## CaI2·4H2O (P21/c, no. 14)
r2SCAN+rVV10 results
2p-projected electron count per O site in the occupied bands: 5.1
centre of gravity of the occupied O 2p states with respect to the top of the valence band: -4.79 eV
1s-projected electron count per H site in the occupied bands: 0.4
centre of gravity of the occupied H 1s states with respect to the top of the valence band: -7.55 eV
5p-projected electron count per I site in the occupied bands: 5.6
centre of gravity of the occupied I 5p states with respect to the top of the valence band: -0.67 eV

## Al2W (Cmcm, no. 63)
r2SCAN results
5d-projected electron count per W site in the occupied bands: 5.4
centre of gravity of the occupied W 5d states with respect to the Fermi energy: -2.43 eV
3p-projected electron count per Al site in the occupied bands: 2.1
centre of gravity of the occupied Al 3p states with respect to the Fermi energy: -4.05 eV

## tetrapotassium cadmium hexachloride (R-3c, no. 167)
r2SCAN+rVV10 results
3p-projected electron count per K site in the occupied bands: 6.0
centre of gravity of the occupied K 3p states with respect to the top of the valence band: -11.25 eV
4d-projected electron count per Cd site in the occupied bands: 10
centre of gravity of the occupied Cd 4d states with respect to the top of the valence band: -6.32 eV
3p-projected electron count per Cl site in the occupied bands: 5.8
centre of gravity of the occupied Cl 3p states with respect to the top of the valence band: -0.97 eV

## IrSrO4 (Cmc21, no. 36)
r2SCAN results
5d-projected electron count per Ir site in the occupied bands: 6.1
centre of gravity of the occupied Ir 5d states with respect to the top of the valence band: -5.19 eV
2p-projected electron count per O site in the occupied bands: 4.9
centre of gravity of the occupied O 2p states with respect to the top of the valence band: -3.14 eV

## TiNbAu (P21/m)
r2SCAN results
3d-projected electron count per Ti site in the occupied bands: 2.9
centre of gravity of the occupied Ti 3d states with respect to the Fermi energy: -1.46 eV
4d-projected electron count per Nb site in the occupied bands: 4.4
centre of gravity of the occupied Nb 4d states with respect to the Fermi energy: -1.80 eV
5d-projected electron count per Au site in the occupied bands: 9.6
centre of gravity of the occupied Au 5d states with respect to the Fermi energy: -5.27 eV

## Au2La3O (C2/c, no. 15)
r2SCAN results
5d-projected electron count per La site in the occupied bands: 2.0
centre of gravity of the occupied La 5d states with respect to the Fermi energy: -2.52 eV
4f-projected electron count per La site in the occupied bands: 0.2
centre of gravity of the occupied La 4f states with respect to the Fermi energy: -2.92 eV
5d-projected electron count per Au site in the occupied bands: 9.5
centre of gravity of the occupied Au 5d states with respect to the Fermi energy: -4.89 eV

## LuBiO3 (C2/c)
r2SCAN results
5d-projected electron count per Lu site in the occupied bands: 1.2
centre of gravity of the occupied Lu 5d states with respect to the top of the valence band: -2.74 eV
4f-projected electron count per Lu site in the occupied bands: 14
centre of gravity of the occupied Lu 4f states with respect to the top of the valence band: -1.60 eV
6s-projected electron count per Bi site in the occupied bands: 1.7
centre of gravity of the occupied Bi 6s states with respect to the top of the valence band: -7.92 eV

## PbTlBa2 (P21/m, no. 11)
r2SCAN results
6s-projected electron count per Pb site in the occupied bands: 1.7
centre of gravity of the occupied Pb 6s states with respect to the top of the valence band: -7.95 eV
6p-projected electron count per Pb site in the occupied bands: 3.6
centre of gravity of the occupied Pb 6p states with respect to the top of the valence band: -1.01 eV

## Mn4Se2S3 (C2/m, no. 12)
r2SCAN results
3d-projected electron count per Mn site in the occupied bands: 5.3
centre of gravity of the occupied Mn 3d states with respect to the Fermi energy: -3.61 eV
4p-projected electron count per Se site in the occupied bands: 4.8
centre of gravity of the occupied Se 4p states with respect to the Fermi energy: -3.06 eV
3p-projected electron count per S site in the occupied bands: 5.0
centre of gravity of the occupied S 3p states with respect to the Fermi energy: -3.95 eV

## C11H21AlO6 (P-1)
r2SCAN+rVV10 results
2p-projected electron count per O site in the occupied bands: 4.4
centre of gravity of the occupied O 2p states with respect to the top of the valence band: -4.50 eV

## Cu2Pd3Y (P6/mmm, no. 191)
r2SCAN results
4d-projected electron count per Y site in the occupied bands: 1.8
centre of gravity of the occupied Y 4d states with respect to the Fermi energy: -2.80 eV
4d-projected electron count per Pd site in the occupied bands: 9.4
centre of gravity of the occupied Pd 4d states with respect to the Fermi energy: -3.01 eV
3d-projected electron count per Cu site in the occupied bands: 9.7
centre of gravity of the occupied Cu 3d states with respect to the Fermi energy: -2.72 eV

## BaMn(PO4)2 (C2/m)
r2SCAN+U results
2p-projected electron count per O site in the occupied bands: 5.0
centre of gravity of the occupied O 2p states with respect to the top of the valence band: -2.79 eV